Q: What does HSE06 give for Mg4O32PbSn3Te2Zn14 (space group C2, monoclinic)?
A: The calculated band gap including spin-orbit coupling is 2.83 eV and the E_compound − E_competing phases is 17 meV atom⁻¹.

Task: estimate the r²SCAN+rVV10 result for Tm2ZrS5 (space group Pnma).
Answer: bulk modulus K 97 GPa

Task: estimate the r2SCAN result for Ni (space group P63/mmc, hexagonal).
Answer: average surface energy of the equilibrium crystal shape 2.26 J m⁻², area fraction of the dominant facet family in the Wulff shape 36 %, particle flatness (Wulff model) 1, elongation of the crystal's equilibrium form 1, Wulff crystal sphericity 0.94 and E_form (5 nm NP) 0.206 eV/atom
In experiments on Ni (Fm-3m), the mean surface energy is 2.28 J/m².

Task: estimate the r2SCAN result for Al2FeTc (space group Fm-3m, cubic).
Answer: crystal density 6.47 g cm⁻³, E_compound − E_competing phases 128 meV atom⁻¹, atomisation energy per atom 4.80 eV/atom and total DOS at the Fermi energy 0.51 per eV per atom

Task: estimate the r²SCAN with the RPA's correction result for the neutral oxygen vacancy (V(O)) in Cu6O8Zn (space group Fm-3m, cubic).
Answer: O vacancy formation energy with RPA correction 1.37 eV

Q: What does r2SCAN give for AsGa5Ir8Zn (space group P4mm, tetragonal)?
A: The atomic volume is 14.2 Å³ per atom.

Q: What does derived from HSE06, and from the study of self-trapping (r²SCAN, with the carrier's self-interaction removed), with any spin-orbit correction give for BiCaO6SrTa (space group R3, rhombohedral)?
A: The calculated energy gap, corrected for any spin-orbit coupling, minus the depth of the self-trapped hole (STH) state measured from the VBM is 1.84 eV.

Q: What does the study of adsorption in BEEF-vdW (on RPBE's structures) give for the (01-12) Ag4Sn3Te8Y surface (space group R-3m, rhombohedral) (slab: large)?
A: The BEEF-vdW ensemble uncertainty in the H adsorption energy is 0.18 eV, the BEEF-vdW ensemble standard deviation of the CO adsorption energy is 0.15 eV and the standard deviation of E_ads(H) − E_ads(CO) over the BEEF-vdW ensemble is 0.14 eV.

Task: estimate the LDA result for N8Sc6W (space group Fm-3m, cubic).
Answer: G-modulus 156 GPa and Young modulus 376 GPa

Q: What does r2SCAN give for the (10-17) surface of MgCu3 (space group R3m)?
A: The surface energy is 1.42 J m⁻².

Task: estimate the r2SCAN result for GaNSm (space group P4/nmm, tetragonal).
Answer: atomic volume 16.3 Å³ per atom

Q: What does r2SCAN give for Br18Cs6InPb5 (space group P-1, triclinic)?
A: The r2SCAN electronic dielectric constant is 4.14.